Simulation summary

Compound & Theory & Remark & Step-down hop rate per path at 25 °C [s⁻¹] & Step-down hop rate per path at 100 °C [s⁻¹] & Step-down hop rate per path at 250 °C [s⁻¹] & Step-down hop rate per path at 400 °C [s⁻¹] \\
\hline
Co adatom at a close-packed V(110) step & transition-state theory on RPBE with PBEsol's prefactor & the same calculation in r2SCAN+rVV10 missed its lab check on barriers; the adatom is metastable, as it's lower once it enters or rearranges the surface; the program warned about an electronic state; functionals disagree on its spin & 1e-09 & 2.1e-05 & 1.7 & 910 \\
isolated Cu adatom at the B-type step (triangular microfacet) on Ag(111) & transition-state theory on RPBE with r²SCAN+rVV10's prefactor & the same calculation in r2SCAN+rVV10 missed its lab check on barriers & 1e+07 & 1.2e+08 & 2e+09 & 9.6e+09 \\
single Ag adatom at an A step (with a square microfacet) of Ru(0001) & transition-state theory on PBEsol & the same calculation in r2SCAN+rVV10 missed its lab check on barriers & 170000 & 4.1e+06 & 1.5e+08 & 1.2e+09 \\
Hf adatom at a close-packed Pt(100) step & transition-state theory on PBEsol with r²SCAN+rVV10's prefactor & the same calculation in r2SCAN+rVV10 missed its lab check on barriers; the adatom is metastable, as it's lower once it enters or rearranges the surface & 2.5e-21 & 1e-14 & 3.7e-07 & 0.0057 \\
a single In adatom at an A step (with a square microfacet) of Al(111) & transition-state theory on PBEsol with r²SCAN+rVV10's prefactor & the same calculation in r2SCAN+rVV10 missed its lab check on barriers & 9.9e+07 & 6.3e+08 & 5.2e+09 & 1.7e+10 \\
a single Co adatom at a close-packed step of Au(100) & transition-state theory on RPBE with r²SCAN+rVV10's prefactor & the same calculation in r2SCAN+rVV10 missed its lab check on barriers & 0.00051 & 0.81 & 3700 & 390000 \\